Computed values

formula	symmetry	theory	bulk modulus [GPa]
SrGaH5	Pnma	DFT-r2SCAN	27
TaGeSb	P4/nmm	DFT-r2SCAN	137
tetragonal La₄Y₅	I4/mmm	DFT-r2SCAN	30
tetragonal LaPRh₃	I4mm	DFT-r2SCAN	164
Ca2CoSbO6	P21/m	r2SCAN+U	163
monoclinic GaMnNi₃	C2/c	DFT-r2SCAN	174
monoclinic FeLiO₈Se₂	C2/m	r2SCAN+U	43
Pt9In2Bi	P4/mmm	DFT-r2SCAN	207